{"formula": "S in place of one Ni atom in the top plane of the ferromagnetic Ni(100) surface", "case": "S relaxes off the site", "xc": "rev-vdW-DF2", "height of S above the clean surface's top atoms [Å]": 1.26, "displacement of S from the lattice site [Å]": 2.19, "distance from S to the nearest Ni [Å]": 2.13, "Bader charge of S [e]": -0.43, "change in the slab's magnetic moment [μB]": -1.4, "largest displacement of a host atom [Å]": 0.09}
{"formula": "one sulfur atom incorporated on the tungsten sublattice of tetragonal WSi2 at 5.1 Å below the silicon-terminated (112) face", "case": "S displaced from the lattice site after relaxation", "xc": "rev-vdW-DF2", "height of S above the clean surface's top atoms [Å]": -5.16, "displacement of S from the lattice site [Å]": 0.87, "distance from S to the nearest Si [Å]": 2.25, "distance from S to the nearest W [Å]": 2.60, "Bader charge of S [e]": -1.32, "largest displacement of a host atom [Å]": 0.30}
{"formula": "Si-terminated Mo3Si(110) surface with one Si atom at 3.2 Å depth replaced by S", "xc": "rev-vdW-DF2", "height of S above the clean surface's top atoms [Å]": -3.33, "displacement of S from the lattice site [Å]": 0.11, "distance from S to the nearest Mo [Å]": 2.57, "Bader charge of S [e]": -1.01, "largest displacement of a host atom [Å]": 0.13}
{"formula": "Al(111) with one top-layer Al atom replaced by S", "case": "S displaced from the lattice site after relaxation", "xc": "rev-vdW-DF2", "remark": "metastable, as the impurity lies lower away from the site", "height of S above the clean surface's top atoms [Å]": 1.45, "displacement of S from the lattice site [Å]": 2.37, "distance from S to the nearest Al [Å]": 2.33, "Bader charge of S [e]": -1.54, "largest displacement of a host atom [Å]": 0.98}